| Crystal | Space group | System | Functional | Remark | Result |
|---|---|---|---|---|---|
| In8 S2 Se3 Te3 | P3m1 | - | r2SCAN | doubtful: it includes the strain energy of another functional's geometry | E_f -0.57 eV per atom |
| Ge4 Si1 Sn3 | P3m1 | neutral vacancy on the germanium sublattice (site 2 of 4), 32-atom supercell, referenced to the pure elements | PBEsol | doubtful | defect formation enthalpy ΔH_f 1.68 eV |